DFT results

Q: What does HSE06 give for CsLiPtF₆ [P312]?
A: The formation enthalpy is -2.3 eV atom⁻¹.

Task: estimate the WC result for Mo₃Sb [Pm3̄n].
Answer: formation enthalpy 0.1 eV atom⁻¹